{"formula": "P42/nmc tetragonal HfO2 containing 12.5% titanium on the metal sites", "case": "zero pressure, one Hf28Ti4O64 SQS", "xc": "HSE06", "remark": "the same calculation in r2SCAN+rVV10 missed its lab check; the tetragonal cell is distorted, and is tetragonal only on average; the cell is held, and may deform if free; linear only in small fields", "average clamped static dielectric constant": 40.9, "smallest principal value of ε_r^S (static)": 19.8, "intermediate principal clamped static permittivity ε^S": 40.8, "largest principal static dielectric constant at fixed strain": 62.0}